compound	symmetry	system	method	remark	result
CsInBr3	R-3	neutral Cs vacancy, 30-atom cell	r²SCAN	-	computed largest Eg near the Fermi energy 0.493 eV; computed HOMO-LUMO gap 0.000 eV
cubic ZnCd3Se4	P-43m, no. 215	neutral Zn self-interstitial (Zn(i)), supercell size: 32 atoms	HSE	-	computed largest Eg near the Fermi energy 1.115 eV; computed HOMO-LUMO gap 1.115 eV
Mg3Al2GeO8	Cm	-	GW (G₀W₀@r²SCAN)	-	computed largest Eg near the Fermi energy 5.517 eV; computed HOMO-LUMO gap 5.517 eV
Ba2HoSbO6	Fm-3m	-	GGA-PBEsol	not the ground state	computed largest Eg near the Fermi energy 0.660 eV; computed HOMO-LUMO gap 0.660 eV
tetragonal tribarium silicate (Ba3SiO5)	I4/mcm, no. 140	Nb-for-Si substitution (Nb(Si)), sublattice concentration 1/4	HISS	-	computed largest Eg near the Fermi energy 3.508 eV; computed HOMO-LUMO gap 0.929 eV; net magnetic moment of the simulation cell (spin only) 1 Bohr magnetons; maximum atom-resolved spin moment 0.261 Bohr magnetons
SrPtPoO6	P312	neutral O vacancy, 27-atom cell	HSE	doubtful: the cell isn't fully relaxed	computed largest Eg near the Fermi energy 1.663 eV; computed HOMO-LUMO gap 1.663 eV
Al6P3As2Sb	Pm	Si substituting for Al (site 6 of 6), 1 in 12	r²SCAN-L	-	computed largest Eg near the Fermi energy 0.873 eV; computed HOMO-LUMO gap 0.000 eV
rhombohedral Al6GaP7	R3, no. 146	-	mBJ	-	computed largest Eg near the Fermi energy 2.425 eV; computed HOMO-LUMO gap 2.425 eV
ZnInGeN3	P21	neutral Zn vacancy, 36-atom cell	RS-DDH	doubtful	computed largest Eg near the Fermi energy 1.188 eV
orthorhombic lanthanum yttrium oxide	-	-	MS0	-	computed largest Eg near the Fermi energy 5.102 eV; computed HOMO-LUMO gap 5.102 eV
rhombohedral barium bismuthate	-	Re-for-Bi substitution (Re(Bi)) (site 1 of 2), sublattice concentration 1/6	HSE	doubtful	computed largest Eg near the Fermi energy 1.996 eV; computed HOMO-LUMO gap 1.996 eV
Ga2S2Te	I41md	V substituting for Ga, 1 in 12	HSEsol	doubtful	computed largest Eg near the Fermi energy 1.978 eV